Simulation summary

crystal  space group  system  theory  remark  γ_surf [J/m^2]
Ag2HgSiTe3S  Cm  (11-1) surface  r2SCAN+rVV10  -  0.39
LaFe2Ge2  I4/mmm  (104) surface  DFT (r2SCAN)  -  1.19
Dy12Ge5S28(010) surface  P1, No. 1  -  r2SCAN+rVV10  -  0.83
CaCu5-type YFe5(21-32) surface  -  -  DFT (r2SCAN)  -  2.04
La3Pd4Ga4  Immm  (103) surface  DFT (r2SCAN)  -  1.11
MgPtIn  F-43m  (110) surface  DFT (r2SCAN)  -  0.99
Hf5Si4(112) surface  P4_12_12, No. 92  -  DFT (r2SCAN)  -  2.22
Hf5Ir3(0001) surface  P6_122, No. 178  -  DFT (r2SCAN)  -  1.98
ordered Hf0.75Ti0.25SnO3(110) surface  Pm, No. 6  -  DFT (r2SCAN)  perhaps lowered by a distortion  0.88
Rb16Hg7CrF32(001) surface  P4/mmm, No. 123  -  DFT (r2SCAN)  -  0.22
Zr2PtAl3  R-3m  (02-21) surface  DFT (r2SCAN)  -  1.84
GeSe2  Fdd2  (001) surface  DFT (r2SCAN)  -  0.21
VCrC(112) surface  P2_12_12, No. 18  -  DFT (r2SCAN)  -  2.88
Ca7PbTi8O24(001) surface  I-4m2, No. 119  -  DFT (r2SCAN)  -  1.14
BeGa2SiN4(103) surface  I-4, No. 82  -  DFT (r2SCAN)  may be polar  2.92
Ca2Pd3Ge(0001) surface  R-3m, No. 166  -  r2SCAN+rVV10  -  1.20
Ga3Se4(0001) surface  R-3m, No. 166  -  r2SCAN+rVV10  -  0.15
ordered Cd0.25Zn0.75O(120) surface  Pmn2_1, No. 31  -  DFT (r2SCAN)  -  1.06
CuPt-ordered Ga0.5Al0.5As(01-15) surface  -  -  r2SCAN+rVV10  may be polar  1.18
ordered Sr0.5Ca0.5Al2O4(310) surface  Imm2, No. 44  -  DFT (r2SCAN)  -  1.52
ScAu(110) surface  Pm-3m, No. 221  -  r2SCAN+rVV10  -  1.43
Hf7N  R-3  (02-21) surface  DFT (r2SCAN)  -  2.02
MnGe(110) surface  P2_13, No. 198  -  DFT (r2SCAN)  -  0.87
CuPtSbS2(130) surface  Cmc2_1, No. 36  -  DFT (r2SCAN)  -  0.60
VMo(011) surface  Cmmm, No. 65  -  DFT (r2SCAN)  -  3.31
CdInSbTe(01-18) surface  R3m, No. 160  -  r2SCAN+rVV10  -  0.46
monoclinic ZnAs2(100) surface  -  -  r2SCAN+rVV10  -  0.55
CeIrSi3(110) surface  I4mm, No. 107  -  DFT (r2SCAN)  -  1.51
ZrTi2C2(01-18) surface  R-3m, No. 166  -  DFT (r2SCAN)  -  1.86
Nb3AsTe3(10-10) surface  P6_3/m, No. 176  -  r2SCAN+rVV10  -  0.94
Sc2Co5B4(111) surface  Pbam, No. 55  -  DFT (r2SCAN)  -  2.22
YPdIn(20-21) surface  P-62m, No. 189  -  DFT (r2SCAN)  -  1.20